Calculated properties

Calculations on LaAuAl (Imm2) with GGA-PBEsol (remark: without LO-TO splitting) yield an ω_max(Γ) of 278 cm^-1.
Calculations on Au2 Ga2 Sn1 (P63/mmc) with GGA-PBEsol (remark: without LO-TO splitting) yield an ω_max(Γ) of 172 cm^-1.
With PET-OMat-S (machine-learned potential), we obtain for Bi2 Ni3 Te2 (C2/m) (remark: without LO-TO splitting) an ω_max(Γ) of 195 cm^-1.
Calculations on Ba1 O6 Pt1 Te1 (P312) with SevenNet-l3i5 (machine-learned potential) (remark: without LO-TO splitting) yield an ω_max(Γ) of 639 cm^-1.
Calculations on Au1 Ba8 In2 (C2/m) with GGA-PBEsol (remark: without LO-TO splitting) yield an ω_max(Γ) of 96 cm^-1.
Calculations on Ag1 Cu7 (I4/mmm) with EAM (force field) (remark: without LO-TO splitting) yield an ω_max(Γ) of 250 cm^-1.
Calculations on Co3 Zn1 (R-3m) with r²SCAN (remark: without LO-TO splitting) yield an ω_max(Γ) of 287 cm^-1.
Calculations on Ni5 Pt4 (I4/mmm) with EAM (force field) (remark: without LO-TO splitting) yield an ω_max(Γ) of 250 cm^-1.
With GGA-PBEsol, we obtain for Cu1 Ga4 Y5 (P4/mmm) (remark: without LO-TO splitting) an ω_max(Γ) of 170 cm^-1.
With GGA-PBEsol, we obtain for AuAg4In (Cmmm) (remark: without LO-TO splitting) an ω_max(Γ) of 161 cm^-1.
With GGA-PBEsol, we obtain for Al1 Mo4 Nb2 Ti1 (R-3m) (remark: without LO-TO splitting) an ω_max(Γ) of 316 cm^-1.
With PET-OMat-S (machine-learned potential), we obtain for Al1 Ru6 Ti5 (Immm) (remark: without LO-TO splitting) an ω_max(Γ) of 327 cm^-1.